{"compound": "fcc silver", "system": "(001) surface, 18.2 Å thick", "method": "GGA-PBEsol", "vacuum work function [eV]": 4.39, "experiment": "work function = 4.64 eV (fcc, single crystal, (001) face)"}
{"compound": "tetragonal TiZrCN", "space_group": "P4/mmm", "system": "(110) surface, 6.7 Å thick", "method": "GGA-PBEsol", "vacuum work function [eV]": 3.12}
{"compound": "monoclinic platinum indium antimonide (Pt4InSb)", "space_group": "C2/m", "system": "(010) surface, 4.0 Å thick", "method": "GGA-PBE", "vacuum work function [eV]": 4.80}
{"compound": "SbNbS4", "space_group": "P2/m", "system": "sheet, 3 layers", "method": "r2SCAN+D3(BJ)-ATM+SOC", "vacuum work function [eV]": 5.66}
{"compound": "tetragonal lanthanum rhodium silicide (LaRhSi3)", "space_group": "I4mm", "system": "(100) surface, 8.5 Å thick", "method": "r²SCAN", "vacuum work function [eV]": 3.96}
{"compound": "SrGaAl", "system": "(11-20) film, about 11 Å thick", "method": "GGA-PBEsol", "vacuum work function [eV]": 3.65}
{"compound": "ZnAl", "space_group": "R-3m", "system": "(11-20) surface, 7.2 Å film", "method": "WC", "vacuum work function [eV]": 3.67}
{"compound": "Pd", "space_group": "Fm-3m", "system": "(110) surface, 5.6 Å film", "method": "GGA-PBE", "vacuum work function [eV]": 4.95, "experiment": "work function = 5.07 eV (single crystal, (110) face, recommended from several methods)"}
{"compound": "trigonal vanadium molybdenum nitride (VMoN2)", "space_group": "P-3m1", "system": "(10-10) surface, 9.6 Å thick", "method": "GGA-PBEsol", "vacuum work function [eV]": 4.42}
{"compound": "ordered MoSe0.5S1.5", "system": "In_Mo (next to 4 S and 2 Se) in a sheet, 25% In doping", "method": "GGA-PBE", "vacuum work function [eV]": 5.46}
{"compound": "orthorhombic HfTa2ZrNbC5", "space_group": "Imm2", "system": "(010) surface, 6.8 Å thick", "method": "r²SCAN", "vacuum work function [eV]": 3.41}
{"compound": "In (indium)", "system": "(110)-oriented slab, ~10 Å thick", "method": "GGA-PBE", "vacuum work function [eV]": 3.69}
{"compound": "WMoSi4", "space_group": "C2/m", "system": "(100) surface, 11.8 Å film", "method": "GGA-PBEsol", "vacuum work function [eV]": 4.51}
{"compound": "Heusler MnNi2Sb", "system": "(110) surface, 8.4 Å thick", "method": "r²SCAN", "vacuum work function [eV]": 4.37}
{"compound": "tetragonal MoGeSi", "space_group": "I4mm", "system": "(110) surface, 9.1 Å thick", "method": "GGA-PBE", "vacuum work function [eV]": 4.35}
{"compound": "monoclinic Hf3CN2", "space_group": "C2/m", "system": "(100) surface, 14.6 Å thick", "method": "r²SCAN", "vacuum work function [eV]": 3.28}
{"compound": "tetragonal LaBiOSe2", "space_group": "P4/nmm", "system": "(100) surface, 6.2 Å thick", "method": "PBE+D3", "vacuum work function [eV]": 3.47}
{"compound": "MgPt2Al", "system": "(001) film, about 10 Å thick (on the ordered crystal's own axes), with Cd for the outermost Mg", "method": "GGA-PBEsol", "vacuum work function [eV]": 4.45}
{"compound": "fluorite-type Al2Cu", "system": "(111) surface, 16.5 Å thick", "method": "r²SCAN", "vacuum work function [eV]": 4.44}
{"compound": "tetragonal lanthanum manganese silicide (LaMn2Si2)", "space_group": "I4/mmm", "system": "(101) surface, 3.7 Å thick", "method": "GGA-PBE", "vacuum work function [eV]": 4.50}
{"compound": "niobium tin sulfide (NbSnS4)", "system": "two-dimensional (2D) nanosheet", "method": "HSE", "remark": "doubtful: this k-mesh is coarse for a metal", "vacuum work function [eV]": 5.54}
{"compound": "monoclinic Ti3GaAl2 intermetallic", "space_group": "P2/m", "system": "(001) surface, 20.8 Å thick", "method": "LDA", "vacuum work function [eV]": 4.57}
{"compound": "rocksalt hafnium nitride", "space_group": "Fm-3m", "system": "(001) surface, 13.5 Å thick", "method": "GGA-PBE", "vacuum work function [eV]": 2.13, "experiment": "HfN (Fm-3m): work function = 3.7 eV"}
{"compound": "eta-AuSn4", "space_group": "Ccce", "system": "(001) surface, 13.3 Å thick", "method": "GGA-PBE", "vacuum work function [eV]": 4.23}